First-principles data

With GGA-PBEsol, we obtain for a neutral Ni-on-Pt antisite in a sheet of Pt3NiO8 (36-atom cell) a valence band maximum below the vacuum level of 7.12 eV. Calculations on a Se_P center in orthorhombic P1 Sb1 Sn1 Zn1 (I212121, No. 24) (on 1 of 8 sublattice sites) with GGA-PBEsol yield a substitution energy of -0.14 eV. Calculations on a Ge_Al center (site 1 of 5) in trigonal Al5 As1 In1 Sb5 (P3m1, No. 156) (on 1 of 20 sublattice sites) with r²SCAN (remark: doubtful: the moment doesn't fit the electron count, so bands are partly filled on this k-mesh) yield a calculated electronic gap between occupied and empty levels of 0.000 eV. With r²SCAN, we obtain for trigonal Mo1 N4 Nb2 Zr1 (11-20) (P3m1, No. 156) (slab thickness = 6.0 Å) a DOS near EF (about ±0.2 eV) of 0.501 states/eV per atom.